- monoclinic hafnium oxide, Br_O, charge 0, spin 1/2, on the O site with 3 Hf at a mean 2.08 Å, about C1 symmetry, nucleus: Br with 3 Hf at 2.49 to 2.68 Å and 4 O at 2.60 to 2.84 Å, part of the defect, 2.49 Å from the atom with the most spin: PBEsol on HSE06 geometries (remark: the isotropic part lacks core polarization) isotropic ⁷⁹Br hyperfine coupling a -13.0 MHz, anisotropic ⁷⁹Br hyperfine constant b (A∥ = a + 2b) -2.37 MHz